compound; space group; system; method; remark; result
[VO(C4H4O6)(OH)(H2O)2] in water; -; "distorted octahedral, singlet, ligand bound by 1 alcohol O and 1 carboxyl O, protonated at alcohol O and carboxyl O; ligand, in any protonation state: L-tartrate"; ωB97M-V/SMD//B3LYP-D4 with no outer waters; -; "Wiberg bond index between V and the ligand alcohol O 0.86; Wiberg index of the vanadium–carboxyl oxygen bond 0.45; V–O(oxo) WBI 2.08; V-OH bond order (Wiberg) 0.98; min. V–O(aqua) Wiberg bond order (WBO) 0.10; largest V–water Wiberg bond order 0.31"
the transition state of the gas-phase protolysis Si(OCH3)4 + PH3 → CH3OSi(OCH3)(PH2)OCH3 + CH3OH; -; singlet path; ωB97X-D3(BJ); -; "d(Si–O) of the breaking bond 1.79 angstrom; Mayer bond order of the scissile silicon–oxygen bond 0.75; d(H–P) of the breaking bond 1.97 angstrom; Mayer bond order of the scissile hydrogen–phosphorus bond 0.34; r(Si–P) for the bond being formed 2.80 angstrom; Si–P Mayer bond order (forming bond) 0.49"
amorphous In-Ga-Zn oxide (In:Ga:Zn = 3:1:2); -; "O atom (neighbours Ga at 1.85 Å (which has 4 O), Zn at 2.00 Å (3 O), In at 2.05 Å (5 O), Zn at 2.42 Å (6 O); 2.78 Å from the defect) at an O vacancy (charge 0; the missing O was bonded to 1 In and 2 Zn; nearest metals Zn at 1.7 Å, Zn at 1.8 Å, In at 1.8 Å, In at 3.2 Å and Ga at 3.5 Å), 1 eV broadening, energy scale calibrated to ZnO's measured peak"; r2SCAN with half a core hole; "such values missed their lab check; a learned potential made the glass"; "photon energy at which the O K-edge absorption cross section first reaches 0.25 Mb 531.78 eV; center of gravity of the O K-edge absorption from 528 to 548 eV 538.80 eV; photon energy of the 1st of 2 absorption maxima at the oxygen K edge 535.3 eV; energy position of oxygen K-edge XANES peak 2 of 2 540.8 eV"
Al–N bond cleavage in Al(OH)2(H2O)-NH2 (a cluster model of AlN) by HCl in aqueous solution; -; 1 M pre-complexed etchant, +3 explicit H2O, new metal-ligand bond forms first; PBE0-D3(BJ)/SMD//B3LYP-D4; "this method missed its lab check; the metal has fewer neighbors than in many solids, so may react far more easily than its film; the metal may hold too few waters; ωB97M-V's barriers on metals are below measured ones"; "free energy of activation ΔG_act (25 °C, max. rise from reactants or any prior minimum) 41.0 kJ mol⁻¹; log10(k_Eyring/s⁻¹) per bond at 25 °C with 1 mol/L pre-associated etchant 5.6"
NbSi2; P6222; migration of the P interstitial, P replacing Si by kick-out, maximum-energy transition state for migration along [001], coordination of P: 4 Si + 5 Nb, host Si shifted off lattice sites; r2SCAN; -; "P LVM energy (lowest of 3 modes, fixed host) 25 meV; second-lowest of the three local vibrational mode energies of P (host atoms fixed) 39 meV; ħω_max of the three P modes (fixed host) 46 meV"
In2O3 in the amorphous state; -; "In atom (bonded to 5 O; to 6 O without the defect; 2.36 Å from the defect) at an O vacancy holding two H (charge +2; as one H on metal and a hydroxyl; the missing O was bonded to 4 In; nearest metals In at 2.1 Å, In at 2.1 Å, In at 2.4 Å, In at 2.6 Å and In at 3.5 Å)"; r2SCAN; "not checked against measurements; a learned potential made the glass; without the cell's charged background, about 0.2 eV higher per unit of positive charge; with the core hole its sign may differ"; "ΔEB(In 1s, initial state) with respect to the pristine-film In average -0.24 eV; initial-state contribution to the In 1s binding energy shift, referenced to the same atom with no defect present 0.47 eV"
polar Pca2₁ Hf0.75Zr0.25O2 containing Gd on 12.5% of cation sites together with compensating O-site vacancies on 3.12% of O sites; -; zero stress, single Hf21Zr7Gd4O62 SQS, homogeneous polarization switching via Pbcm, O ions crossing the cation planes; r2SCAN; not checked against measurements; "energy barrier for polarization reversal 180.0 meV per formula unit; energy offset of the reversed-polarization state from the starting state, without dopant migration 25.1 meV per formula unit; Psp (half the switching charge along c) 69.9 μC/cm²"
gaseous Pt(CH2CHCH2)(CH3CH2O); -; -; ωB97X-D3(BJ); -; dipole moment 2.88 D